First-principles data

We ran r2SCAN+rVV10 on the etch step (*O)2SiF2 + H2O(g) → (*O)SiF2(OH) + *OH (H2O breaking the Si-O back bond) on non-crystalline SiO2 bearing 4.1 fluorine atoms per nm² (reacting Si: initial d(Si-F) = 1.56, 1.58 Å, d(Si-O) = 1.60, 1.61 Å, 1.61 Å bond broken, 1.45 nm² supercell) (remark: this method missed its lab check on barriers; one patch of a glass that a learned potential made; one site of one small amorphous model; the surface is metastable, as it has a lower form) and found that its activation energy from the adsorbed state is 1.18 eV, its ETS (relative to separated reactants) is 0.81 eV, its energy barrier for the reverse reaction is 0.90 eV and its overall reaction barrier, taken as the greatest climb from any state to one after it is 1.18 eV.
When the reaction Mo(CO)6 → Mo(CO)5* + CO on Cl/NH-terminated β-Si3N4(0001) (6.0 Cl nm⁻², 6.0 NH nm⁻²) (surface cell area 1.50 nm²) is calculated with HSE06-D3(BJ)//r2SCAN+rVV10 (remark: r2SCAN+rVV10 missed its lab check on barriers), the activation barrier from the adsorbed state is 1.52 eV and the apparent activation energy relative to the separated reactants is 1.06 eV.